First-principles data

When a surface Ga atom (bonded to 3 O, and to N of the adsorbate; 1.1 Å below the adsorbate-free surface's top heavy atom) beside the adsorbed product of the step O-H* + O-Hf(NMe2)3* → (O)2Hf(NMe2)2* + HNMe2 (earlier: Hf(NMe2)4 binds at O-H and loses NMe2 as HNMe2) on amorphous InGaZnO4 with 6.9 OH per nm² (coverage 0.86 per nm²) is calculated with r2SCAN ΔSCF on r2SCAN+rVV10 geometries (remark: its lab check passed, but had no case like this; one small patch, and a learned potential made the glass; the surface is metastable, as it has a lower form; its calibration, in a metal, may not carry over; the product may have lower forms), the Ga 2p3/2 core-level binding energy (CLBE, from the surface's pre-adsorption vacuum level, aligned to one measured peak) is 1122.09 eV.
We ran PBEsol ΔSCF on r2SCAN+rVV10 geometries on a Ga atom (in C2H5Ga; bonded to C, and to 4 O of the surface) of the adsorbed product of the step O-H* + O-GaEt2* → (O)2GaEt* + C2H6 (earlier: GaEt3 binds at O-H and loses Et as C2H6) on hydroxylated rutile SnO2(110) with terminal OH groups at 4.7 per nm² and bridging OH groups at 4.7 per nm² (surface concentration Γ = 0.78 nm⁻²) (remark: its lab check passed, but had no case like this; its calibration, in a metal, may not carry over; the product may have lower forms) and found that its Ga 2p3/2 core-level binding energy (CLBE, from the surface's pre-adsorption vacuum level, aligned to one measured peak) is 1122.76 eV.
We ran r2SCAN ΔSCF on r2SCAN+rVV10 geometries on a surface Ga atom (bonded to 3 O, and to Cl of the adsorbate; 0.1 Å below the adsorbate-free surface's top heavy atom) beside reacted Cl2 (split into Cl (on O) and Cl (on Ga)) on bare (010)-oriented β-Ga2O3 surface (surface concentration Γ = 0.73 nm⁻²) (remark: its lab check passed, but had no case like this; the surface is metastable, as it has a lower form; its calibration, in a metal, may not carry over; other products may be lower) and found that its Ga 2p3/2 core-level binding energy (CLBE, from the surface's pre-adsorption vacuum level, aligned to one measured peak) is 1123.31 eV.
We ran PBEsol ΔSCF on r2SCAN+rVV10 geometries on a surface Ga atom (bonded to 2 As, and to O of the adsorbate; 0.6 Å below the adsorbate-free surface's top heavy atom) beside adsorbed atomic O on pristine GaAs (110) facet (surface concentration Γ = 0.74 nm⁻²) (remark: its lab check passed, but had no case like this; its calibration, in a metal, may not carry over; a bond of the surface opens) and found that its Ga 2p3/2 core-level binding energy (CLBE, from the surface's pre-adsorption vacuum level, aligned to one measured peak) is 1121.94 eV.
When a surface Ga atom (bonded to 3 N, and to O of the adsorbate; level with the adsorbate-free surface's top heavy atom; Ga-N 1.91 to 1.94 Å, Ga-adsorbate O 2.08 Å) beside intact adsorbed CO2 on pristine GaN (10-10) facet (surface concentration Γ = 1.01 nm⁻²) is calculated with HSE06 ΔSCF on r2SCAN+rVV10 geometries (remark: its lab check passed, but had no case like this; its calibration, in a metal, may not carry over), the Ga 2p3/2 core-level binding energy (CLBE, from the surface's pre-adsorption vacuum level, aligned to one measured peak) is 1122.74 eV.